Crystal, Case, Theory, Remark, Mean bond length ⟨r⟩ of the stretching bonds [Å]
α-quartz SiO₂(10-10) with 7.6 vicinal silanols per nm², "band of the antisymmetric C-H stretch of CH3 bonded to Si (6 modes per cell) at the reacting site after the step O-H* + SiMe3(NMe2) → O-SiMe3* + HNMe2, in-plane cell area of 1.3 nm²", rev-vdW-DF2, the product may have lower forms, 1.102
clean Si(111)-2×2 with adatoms, "band of the Si-Ge stretch of GeH3 bonded to Si (mixed with the motion of the slab's own bonds; 2 modes per cell) at the reacting site after the step Ge2H6(g) → GeH3* + GeH3* (at an adatom and the nearest rest atom (bare Si and bare Si)), 1.5 nm² cell", rev-vdW-DF2, the product may have lower forms, 2.398
Ru(0001) (clean), "band of the C-H stretch of CH3 bonded to N (the 4th highest in wavenumber of 7 such; 5 modes per cell) at the reacting site after the step Ta(NMe2)5 → Ta(NMe2)4* + NMe2*, in-plane cell area of 1.0 nm²", DFT-PBEsol, another conformer than in r2SCAN+rVV10; the product may have lower forms, 1.112
β-Si3N4(0001) with 6.0 NH2 and 6.0 NH per nm², "band of the symmetric N-H stretch of weakly hydrogen-bonded NH2 bonded to Si (5 modes per cell) at the reacting site before the step Ru(dmbd)(CO)3 → Ru(dmbd)(CO)2* + CO (dmbd = 2,3-dimethylbutadiene), 1.5 nm² cell", DFT-PBEsol, -, 1.023